A-type lanthanum(III) oxide
functional: DFT (PBE)
bulk modulus B$_{0}$: 114 GPa
lab value: bulk modulus = 113 GPa (A-type hexagonal)

ZrTi$_{2}$SnS$_{8}$ in #12, -1.5% uniaxial strain along [100]
functional: PBE+D3(BJ)
a: 22.96 Å
unit-cell parameter b: 3.525 Å
cell length c: 6.109 Å
crystal density: 3.889 g/cm³
mean nearest-neighbour distance: 2.488 Å
shortest Zr–neighbor distance in the first coordination shell: 2.529 Å

InGaAlP3 in P3m1
functional: HSE06 hybrid DFT
computed band-gap energy: 1.64 eV

PdNi$_{3}$Ge$_{2}$Si$_{2}$ in #6, +2.4% biaxial strain in the (100) plane
functional: DFT (PBEsol)
mean density of states in a window of roughly ±0.2 eV centred on E$_{F}$: 0.323 states/eV per atom
average in-plane normal stress (+ tensile, − compressive): 5.170 GPa

tetragonal CsO2 in I4/mmm, +2% biaxial strain in the (001) plane
functional: r2SCAN meta-GGA
mean density of states in a window of roughly ±0.2 eV centred on E$_{F}$: 2.319 states/eV per atom
mean Fermi speed: 0.912 10⁵ m/s
strain energy E$_{s}$: 3.053 meV per atom
average in-plane normal stress (+ tensile, − compressive): 1.001 GPa

HfRu2N3 in P-3m1
functional: r2SCAN meta-GGA
remark: doubtful
heat of formation: -0.36 eV/atom

ordered Sn$_{0.5}$Ge$_{0.5}$Se in #123
functional: DFT (PBE)
volume per atom: 25.4 A^3/atom

GdRu$_{2}$ in #227, +2.4% biaxial strain in the (001) plane
functional: DFT-LDA
crystal density: 11.61 g/cm³
mean nearest-neighbour distance: 2.735 Å
shortest Gd–neighbor distance in the first coordination shell: 2.994 Å
longest Gd–neighbour distance in the first coordination sphere: 3.223 Å
strain component in the direction normal to (001): -3.750 %